Calculations on a (100) slab of CrTa4 (slab thickness ca. 7 Å, Miller indices {210} referred to the underlying cubic lattice) with PBEsol yield a calculated E_g of 0.0 eV.
Calculations on a (001) slab of AuSn4 (thickness t ≈ 10 Å) with PBEsol yield a calculated E_g of 0.0 eV.